Simulation summary

Within DFT (PBEsol), Mn substituting for Ni in ZrNi2Si2 (I4/mmm) (1 in 10) is found to have a density of states N(E) averaged over approximately EF ± 0.4 eV of 0.598 states/eV per atom.
Within DFT (r2SCAN), MoCo3 (I4/mmm) is found to have a density of states N(E) averaged over approximately EF ± 0.4 eV of 0.829 states/eV per atom, a spin polarisation in the vicinity of the Fermi level of -26.98 % and a largest on-site spin moment of 1.505 Bohr magnetons.